Calculated properties

At the HSE06 level, Sr<sub>2</sub>Cu<sub>3</sub>ZnSn<sub>4</sub> in P-4m2, no. 115 shows a density of states within about 0.4 eV of the Fermi energy of 0.298 states/eV per atom.
According to HSE06, Sc<sub>2</sub>Rh<sub>4</sub>ZnIn in C2/m, no. 12 has a calculated energy band gap of 0.0 eV.
At the r2SCAN+D3(BJ)-ATM level, the (010) ordered K<sub>0.5</sub>Na<sub>0.5</sub>C surface in Pnma, no. 62 (10.9 Å film) shows a surface energy σ of 0.6 J m-2.
At the PBEsol level, the (010) surface of Cu2GeS3 in Imm2 (22.1 Å film) shows a WF of 4.8 eV.